Simulation summary

Ga6P3As2Sb (P1) by MACE-MPA-0+D3(BJ) (machine-learned potential) -> softest optical mode frequency at q = 0 (negative if unstable) 54.27 cm⁻¹
B1 zirconium nitride, [001] axis strained uniaxially by -2.4% by GGA-PBEsol -> density of states N(E) averaged over approximately EF ± 0.2 eV 0.325 states/eV per atom, ⟨vF⟩ 10.23 10⁵ m/s
In2Ga (P-62m) by GGA-PBEsol -> density of states N(E) averaged over approximately EF ± 0.2 eV 0.457 states/eV per atom
ordered Hf0.5Zr0.5Cl4 (P2) by r²SCAN+D3(BJ) -> a-axis length 6.195 Å, lattice parameter b 7.331 Å, c-axis lattice parameter 6.300 Å, density 3.396 g/cm^3, average nearest-neighbor distance 2.380 Å, β (conventional cell) 109.0 °